r²SCAN gives Mo4SiGe (Pmc21) a ΔE$_f$ of -0.01 eV/atom. vdW-DF-C09 predicts that HgZn$_2$P$_6$F$_6$ (C2/m) has a ΔE$_f$ of -1.28 eV/atom. r2SCAN+rVV10 predicts that CoCr$_4$Zr (P4/mmm) (remark: doubtful: the run may have ended in a false, metastable or unconverged electronic or spin state) has a ΔE$_f$ of 0.27 eV/atom. r²SCAN predicts that Cs2UI6 (Fm-3m) has a ΔE$_f$ of -1.63 eV/atom. r²SCAN gives Hf4Si2CN (P-3m1) a ΔE$_f$ of -1.02 eV/atom. MACE-MPA-0 (machine-learned potential) predicts that Cd2Ga2O5 (R3m) has a ΔE$_f$ of -1.51 eV/atom. RPA@r2SCAN gives Cd$_2$Si (Fm$\bar{3}$m) a ΔE$_f$ of 0.25 eV/atom. GGA-PBEsol gives Zn$_2$Ni$_4$ZrGe (P4/mmm) a ΔE$_f$ of -0.32 eV/atom. LAK gives PtSnSSe$_3$ (Cm) (remark: doubtful: it includes the strain energy of another functional's geometry) a ΔE$_f$ of -0.42 eV/atom. MS2 gives Mg2TeSe5 (C2/c) (remark: doubtful: it includes the strain energy of another functional's geometry) a ΔE$_f$ of -0.56 eV/atom. Measurements on CaO2 (I4/mmm) find a formation enthalpy of -659.4 kJ/mol (298 K). LDA predicts that calcium peroxide (I4/mmm) has a ΔE$_f$ of -2.19 eV/atom. GGA-PBEsol predicts that RuLiS$_3$ (R$\bar{3}$) has a ΔE$_f$ of -0.51 eV/atom. r²SCAN gives SnGa2GeP4 (Fmm2) a ΔE$_f$ of -0.11 eV/atom. r²SCAN predicts that SnTaZrTe$_6$ (Cm) (remark: doubtful: it includes the strain energy of another functional's geometry) has a ΔE$_f$ of -0.52 eV/atom. r²SCAN predicts that FeMn$_3$Ni$_4$ (I4/mmm) (remark: doubtful: it relaxed to a cell whose proportions differ from the given one's by over 8%) has a ΔE$_f$ of -0.21 eV/atom. HSE predicts that Al$_2$ZnSe$_2$S$_2$ (P$\bar{4}$) has a ΔE$_f$ of -1.06 eV/atom. r2SCAN+rVV10 gives Ge$_2$AlTaO$_6$ (R$\bar{3}$) a ΔE$_f$ of -2.41 eV/atom. rev-vdW-DF2 predicts that MoNbTaZrS$_8$ (Cm) has a ΔE$_f$ of -1.19 eV/atom. GGA-PBEsol predicts that BaSrLaRuO6 (F-43m) (remark: not the ground state) has a ΔE$_f$ of -2.44 eV/atom. SCAN gives Ir$_2$Cd$_2$RbKCl$_{12}$ (C2) (remark: doubtful: it includes the strain energy of another functional's geometry) a ΔE$_f$ of -1.24 eV/atom. r²SCAN predicts that Zr$_3$Hf$_3$Y$_4$O$_{18}$ (Cm) has a ΔE$_f$ of -3.72 eV/atom. PET-OMat-S (machine-learned potential) predicts that Pb$_2$CuBa (Cmcm) has a ΔE$_f$ of -0.30 eV/atom. GAM gives Co$_6$Ir (R$\bar{3}$m) (remark: doubtful: it includes the strain energy of another functional's geometry) a ΔE$_f$ of 0.05 eV/atom. r²SCAN predicts that WVO4 (I41md) has a ΔE$_f$ of -2.38 eV/atom. r²SCAN predicts that FeMo$_4$Ti$_5$ (P4/mmm) has a ΔE$_f$ of -0.03 eV/atom. GGA-PBEsol predicts that YMn2PbSi (I4mm) (remark: not the ground state) has a ΔE$_f$ of -0.24 eV/atom. GGA-PBEsol predicts that PtNiZr$_2$ (Pmc2$_1$) has a ΔE$_f$ of -0.77 eV/atom. PET-MAD-S 1.6 (machine-learned potential) predicts that Pd$_2$Pt$_2$La$_2$P$_3$ (I$\bar{4}$m2) has a ΔE$_f$ of -1.23 eV/atom. r2SCAN+D3(BJ) predicts that C$_6$H$_9$InF$_3$NO (P2$_1$/c) has a ΔE$_f$ of -0.70 eV/atom. r²SCAN gives CrW$_4$Nb$_5$ (P4/mmm) a ΔE$_f$ of 0.02 eV/atom. r2SCAN+rVV10 gives MnAu$_5$Ag$_4$ (P2/m) (remark: not the ground state) a ΔE$_f$ of -0.12 eV/atom. SevenNet-l3i5 (machine-learned potential) predicts that NbAlCo (P63/mmc) has a ΔE$_f$ of -0.37 eV/atom.